Simulation summary

[r²SCAN+rVV10 with HSE06 band edges] F-43m SiC(110) on Fd-3m Lu2Sn2O7(110): VBO (film − the substrate) = 2.25 eV, CBO (film − the substrate) = 0.02 eV
[r²SCAN+rVV10 with HSE06 band edges] InSbS3(001)/Tm2O2S(01-11) heterostructure (remark: 4f levels left out): VBO (film − the substrate) = 0.01 eV, CBO (film − the substrate) = -1.97 eV
[r²SCAN+rVV10 with HSE06 band edges] BiOF(001)/CdZnTe2(100) [zincblende (110)] heterostructure: VBO (film − the substrate) = -2.72 eV
[r²SCAN+rVV10 with HSE06 band edges] K2Se(110)/SrO2(001) heterostructure: VBO (film − the substrate) = 1.45 eV, CBO (film − the substrate) = -0.29 eV
[HSE06] CuInTe2(110)/cubic CuI(110) heterostructure (remark: not checked against measurements): VBO (film − the substrate) = 0.45 eV, CBO (film − the substrate) = -1.26 eV
[r²SCAN+rVV10] GaP(110)/SiGe(110) heterostructure, coincidence cell 2 (remark: this method missed its lab check): VBO (film − the substrate) = -0.76 eV, CBO (film − the substrate) = 0.34 eV
[r²SCAN+rVV10 with HSE06 band edges] Li3Sb(110)/Tl2BeF4(001) heterostructure: VBO (film − the substrate) = 4.40 eV, CBO (film − the substrate) = 0.36 eV
[r²SCAN+rVV10 with HSE06 band edges] P4/nmm AgLaOS(001) on Pnma Ca2Si(001): VBO (film − the substrate) = -1.43 eV, CBO (film − the substrate) = 0.29 eV
[r²SCAN+rVV10 with HSE06 band edges] CaS(100)/SmSI(0001) heterostructure (remark: 4f levels left out): VBO (film − the substrate) = 1.39 eV, CBO (film − the substrate) = 1.61 eV
[r²SCAN+rVV10 with HSE06 band edges] P-3m1 BaMg2Sb2(0001) on R-3m YOF(0001): VBO (film − the substrate) = 4.30 eV, CBO (film − the substrate) = -1.20 eV
[r²SCAN+rVV10 with HSE06 band edges] ZnCr2O4(100)/cubic GeTe(100) heterostructure: VBO (film − the substrate) = -2.26 eV, CBO (film − the substrate) = 1.72 eV
[r²SCAN+rVV10 with HSE06 band edges] RbPrSe2(10-14)/OsSb2(110) heterostructure (remark: 4f levels left out): VBO (film − the substrate) = -0.87 eV, CBO (film − the substrate) = 0.76 eV
[r²SCAN+rVV10 with HSE06 band edges] trigonal Pr2O3(0001)/SrSb2O6(11-20) heterostructure (remark: 4f levels left out): VBO (film − the substrate) = 0.79 eV, CBO (film − the substrate) = 1.13 eV
[r²SCAN+rVV10 with HSE06 band edges] Fm-3m GeTe(111) on P-6m2 InSe(0001): VBO (film − the substrate) = 1.23 eV, CBO (film − the substrate) = 0.41 eV
[r²SCAN+rVV10 with HSE06 band edges] YCuS2(100)/Li3TaO4(001) heterostructure: VBO (film − the substrate) = 3.28 eV, CBO (film − the substrate) = -0.22 eV
[HSE06] F-43m InAs(110) on P-4m2 InGaAs2(100) [zincblende (110)] (remark: not checked against measurements): VBO (film − the substrate) = -0.04 eV, CBO (film − the substrate) = -0.34 eV